Simulation summary

We ran SG4 on the orthorhombic InAl<sub>2</sub>NP<sub>2</sub>(100) surface in Imm2 (slab thickness = 9.4 Å) and found that its electron affinity χ is 4.04 eV. We ran DFT-PBEsol on the trigonal RbLiTeCl<sub>6</sub>(11-20) surface in P312 (slab thickness = 6.6 Å) and found that its E<sub>vac</sub> − E<sub>VBM</sub> is 6.52 eV. When the tetragonal NiAl<sub>2</sub>(100) surface in I4/mmm (slab thickness = 10.0 Å) is calculated with HSE03, the DOS within ~0.2 eV of E<sub>F</sub> is 0.466 states/eV per atom. When Ru incorporated on the Rh sublattice (RuRh) in tetragonal EuRhAl<sub>4</sub>Si<sub>2</sub> in P4/mmm (1 in every 4 substituted) is calculated with MACE-MPA-0 (machine-learned potential), the ΔE<sub>sub</sub> is 0.88 eV.